Computed values

r2SCAN+rVV10 run on Cd2TeSe in P-4m2, no. 115, iodine interstitial (I_i) finished: volume that one added I atom takes up = 34.6 Å³, change of the cell's net moment with one I atom added = 1 μB